| crystal | symmetry | functional | remark | energy of mixing ΔE_mix (reference states: PdSi3P2 and PdGe3P2, both in space group P1) [meV per atom] |
|---|---|---|---|---|
| triclinic PdSiGe2P2 | P1 | WC | doubtful: it includes the strain energy of another functional's geometry | 13.30 |
| triclinic Pd2Si5GeP4 | P1 | GGA-PBEsol | - | 11.57 |